PBEsol predicts that an oxygen-on-sulfur substitution in In$_{2}$Ag$_{2}$SSe$_{3}$ (No. 5) (1 out of 4) has a substitutional energy of -0.52 eV. PET-OMAD-S (machine-learned potential) predicts that YGeS (No. 129) (remark: without LO-TO splitting) has a top zone-centre optical mode of 277 1/cm. HISS predicts that Na2UO3 (C2/m) has a total magnetic moment per atom of 0.33 Bohr magnetons per atom. r2SCAN predicts that an aluminum-on-platinum substitution in Ni$_{2}$PtCo (No. 99) (1 out of 8) has a cell parameter a of 2.588 Å, a c-axis length of 7.089 Å, an average distance from the dopant site to its 12 nearest neighbors of 2.600 Å and a volume change per atom of -0.844 %. r2SCAN-L predicts that Mn$_{2}$Ti$_{7}$ (No. 12) has a DOS near E$_{F}$ (about ±0.2 eV) of 0.988 states/eV per atom. PBEsol+DMFT predicts that a (101)-oriented film of AuFe$_{2}$Zr$_{3}$ (thickness t ≈ 9 Å (ordered-cell indices), Mn substitution at the outermost Fe sites) has a largest persistent d-electron local moment in the paramagnet of 3.657 Bohr magnetons and a largest instantaneous d-shell magnetic moment of 3.778 Bohr magnetons. HSE06 gives Rh3Ni (Pmmm) (remark: doubtful: it includes the strain energy of another functional's geometry) a heat of formation of 0.09 eV per atom. HSE06 gives SrCaSO (I41md) (remark: doubtful: the cell and its end members may not have kept one structure) an alloy formation enthalpy from the I41/amd parent compounds SrCaO$_{2}$ and SrCaS$_{2}$ of 147.1 meV per atom. HSE06+D3 predicts that a two-dimensional crystal of TaScS$_{4}$ (No. 10) (1-layer slab) has a mean distance to the closest neighbouring atom of 2.452 Å, a vertical distance between the top and bottom atoms of 2.863 Å, a cell parameter a of 3.537 Å and a cell parameter along the b axis of 6.205 Å. PBEsol gives a neutral Cu vacancy in HfAuCu4 (F-43m) (24-atom cell) a DOS near E$_{F}$ (about ±0.4 eV) of 0.419 states/eV per atom. r2SCAN predicts that neutral cobalt on the manganese site (next to 4 Co, 4 Ni and 4 Pt) in Ni$_{5}$Pt$_{2}$Co$_{2}$Mn$_{3}$ (No. 6) (supercell size: 24 atoms, reference: pure elements) has a defect formation energy of 0.71 eV. r2SCAN gives AgAlSiSe4 (I-4) a heat of formation of -0.64 eV per atom. PBEsol gives Bi$_{4}$Au$_{3}$AgSr$_{4}$ (No. 215) a bulk modulus B$_{0}$ of 50 GPa. HSE06 gives a neutral sulfur vacancy in In$_{6}$Se$_{3}$S$_{2}$ (No. 12) (simulation box of 33 atoms) a DOS near E$_{F}$ (about ±0.4 eV) of 0.169 states/eV per atom. LDA gives Ga substituting for Zn in Ti3Zn2O (P4132) (1 in 8) a DOS near E$_{F}$ (about ±0.4 eV) of 0.807 states/eV per atom. HISS+SOC predicts that the (100) Ti$_{2}$Sr$_{2}$AsSbOF$_{2}$ surface (No. 107) (slab thickness = 8.1 Å) (remark: doubtful: this k-mesh is coarse for a metal) has an ionization potential (IP) of 2.52 eV. r2SCAN gives CoCu4Al5 (C2/m) a DOS near E$_{F}$ (about ±0.2 eV) of 0.317 states/eV per atom. r2SCAN+rVV10 gives a lead-on-gallium substitution (site 1 of 3) in Al$_{4}$Ga$_{3}$P$_{6}$As (No. 8) (1 out of 9) a substitutional energy of 2.42 eV. PET-OMAD-S (machine-learned potential) gives neutral hafnium on the tungsten site in WTa$_{2}$HfSi$_{2}$ (No. 42) (supercell size: 36 atoms, reference: pure elements) a defect formation energy of -0.90 eV. SevenNet-0 (machine-learned potential) gives the (101) surface of BeAg2I4 (I-42m) (11.2 Å film) a surface energy per unit area of 0.05 J/m2. SG4 gives Mg$_{5}$S$_{4}$Se (No. 139) an ε(0) of 15.3. r2SCAN+D3(BJ)+SOC gives the (100) Ag$_{2}$BaBSe$_{4}$ surface (No. 121) (slab thickness = 17.0 Å) a vacuum work function of 5.26 eV. PBEsol predicts that CoTa$_{4}$Si (No. 97) has a computed electronic band gap of 0.00 eV. r2SCAN+D3(BJ) gives an arsenic-on-sulfur substitution (site 3 of 3) in Pt$_{5}$S$_{3}$Se$_{5}$Te$_{2}$ (No. 156) (1 out of 9) a cell parameter a of 3.740 Å, a c-axis length of 26.09 Å, an average distance from the dopant site to its 3 nearest neighbors of 2.498 Å and a volume change per atom of -0.341 %. PET-OMat-S (machine-learned potential) predicts that Au$_{16}$Fe$_{2}$Ti$_{9}$ (No. 12) (far configuration) has an E(pair) − E(isolated defects) of 0.281 eV. r2SCAN+SOC predicts that the (110) PdRhSc$_{2}$ surface (No. 123) (slab thickness = 4.5 Å) has a computed electronic band gap of 0.00 eV. SG4 predicts that Ag substituting for Cu in Nb4CuSi (P4/mcc) (1 in 8) has a DOS near E$_{F}$ (about ±0.4 eV) of 0.871 states/eV per atom. SevenNet-0 (machine-learned potential) gives the (010) Zn$_{3}$Rh$_{2}$Mg surface (No. 11) (slab thickness = 4.0 Å) a surface energy per unit area of 1.32 J/m2. r2SCAN predicts that In$_{2}$Au$_{2}$Pd$_{3}$ (No. 166) has a cell parameter a of 4.559 Å and a c-axis length of 20.38 Å. N12-SX predicts that the (11-20) β-strontium cyanamide surface (No. 166) (slab thickness = 7.9 Å) has an EA of 1.26 eV. PBEsol predicts that the (100) Zn$_{4}$BeSe$_{3}$Te$_{2}$ surface (No. 44) (slab thickness = 6.1 Å) has an EA of 3.99 eV. r2SCAN predicts that a neutral Ga vacancy in LaGa3 (P63/mmc) (24-atom cell, Ga-rich) has a defect formation energy of 1.36 eV.